Compound & Symmetry & Case & Functional & Remark & Atomic volume [Å³/atom] \\
\hline
ordered In0.6Al0.4P0.8Sb0.2 & R3m & - & r2SCAN & - & 25.2 \\
AgAs3O6 & P2/m & - & PBEsol & - & 13.2 \\
CaZnP & C2/m & +1% uniaxial strain along [010] & PET-MAD-S 1.6+D3(BJ) (machine-learned potential) & - & 20.7 \\
LuSc2InN & P4/mmm & - & AM05 & - & 18.2 \\
TaVW2 & P2/m & - & r2SCAN & - & 15.7 \\
BaSrZnSb2 & Cmc21 & - & r2SCAN & - & 34.1 \\
Li4AgAu3S4 & C2/m & - & r2SCAN & - & 19.1 \\
Ca2ThS4 & Cmmm & -3% uniaxial strain along [001] & MS-PBEl & - & 28.0 \\
ordered Mg0.4Zn0.4Cd0.2O & Cm & - & PBEsol & - & 12.6 \\
TaRh2In & Fm-3m & - & MACE-MPA-0 (machine-learned potential) & - & 16.5 \\
Mn2FeGe & F-43m & - & HSE12 & doubtful & 15.5 \\
ordered Cd0.5Hg0.5S & I-42d & - & MACE-MPA-0 (machine-learned potential) & - & 26.7 \\